Computed values

* pristine (001) facet of m-HfO2, surface O atom (bonded to 4 Hf; 2.7 Å below the adsorbate-free surface's top heavy atom) beside reacted XeF2 (split into Xe (on Hf) and 2 × F (on Hf)), surface coverage 0.95 nm⁻²: r2SCAN on r2SCAN+rVV10 geometries (remark: the surface is metastable, as it has a lower form; other products may be lower) ground-state QTAIM charge of O -1.35 e, O Bader charge (core-hole state, incl. hole charge) -0.82 e
* (0001) face of hexagonal-phase La2O3 after hydroxylation, with OH at an areal density of 10.0 nm⁻², surface O atom (bonded to H and 2 La; accepting an H bond from O; 0.2 Å above the adsorbate-free surface's top heavy atom) beside the adsorbed product of the step O-Ta(NMe2)4* + H2O → O-Ta(NMe2)3(OH)* + HNMe2 (earlier: Ta(NMe2)5 binds at O-H and loses NMe2 as HNMe2), surface coverage 0.83 nm⁻²: r2SCAN on r2SCAN+rVV10 geometries (remark: one of several forms of this termination; the surface is metastable, as it has a lower form; the product may have lower forms) ground-state QTAIM charge of O -1.37 e
* amorphous Al2O3 bearing 7.2 OH groups per square nanometer, surface O atom (bonded to H and 2 Al; donating an H bond to O; 2.5 Å below the adsorbate-free surface's top heavy atom) beside intact adsorbed Hf(OEt)4, surface coverage 0.45 nm⁻²: r2SCAN on r2SCAN+rVV10 geometries (remark: one small patch, and a learned potential made the glass; the surface is metastable, as it has a lower form; a bond of the surface opens) ground-state QTAIM charge of O -1.55 e, O Bader charge (core-hole state, incl. hole charge) -0.90 e
* beta-Ga2O3 (space group C2/m), Al on Ga's site next to Ca on Ga's site, charge -1, on the Ga site with 6 O at 1.94 to 2.07 Å: r2SCAN QTAIM charge of a single O atom 3.2 Å away from the defect centre -1.39 e, QTAIM charge of a single O atom 3.3 Å away from the defect centre -1.38 e, O Bader charge (mean of 2 atoms, 3.6 Å from defect centre) -1.33 e, QTAIM charge of a single Ga atom 4.1 Å away from the defect centre 2.00 e, QTAIM charge of a single Ga atom 4.5 Å away from the defect centre 1.99 e, QTAIM charge of a single Ga atom 4.6 Å away from the defect centre 2.00 e
* (101) surface of α-cristobalite SiO2 with a single-silanol density of 4.9 nm⁻², O atom (in H5O3Si2; bonded to 2 O) of the adsorbed product of the step O-SiH2(SiH3)* + O3 → O-SiH(SiH3)(OOOH)* (earlier: Si3H8 binds at O-H and loses SiH3 as SiH4), surface coverage 0.61 nm⁻²: r2SCAN on r2SCAN+rVV10 geometries (remark: the product may have lower forms; less sure, as electrons probably drifted into a level that the hole pulls down) O Bader charge (core-hole state, incl. hole charge) 0.03 e, ΔN_Bader of the adsorbate (core-hole state minus ground state, overestimates charge transfer) 0.11
* monoclinic O2Zr, zirconium-site aluminum adjacent to zirconium-site calcium, in the q = -3 charge state: r2SCAN QTAIM charge on one O atom 3.1 Å away from the defect center (3rd highest of the 3 different values there) -1.43 e, q_Bader(O) for one atom at 3.1 Å from the defect center (2nd highest in value of 3 site types there) -1.35 e, Bader charge of one O atom 3.1 Å from the defect center (highest of 3 distinct values at that distance) -1.29 e, QTAIM charge of a single O atom 3.2 Å away from the defect centre -1.30 e, QTAIM charge of a single O atom 3.4 Å away from the defect centre -1.30 e, QTAIM charge of a single O atom 3.5 Å away from the defect centre -1.43 e